First-principles data

Within DFT-r2SCAN, tetragonal BaAg₄Ga₄ in I422 is found to have a theoretical density of 7.18 g/cm^3, a formation energy with respect to competing phases of 125 meV atom⁻¹, a cohesive energy of 2.92 eV per atom and a N(E_F) of 0.19 per eV per atom.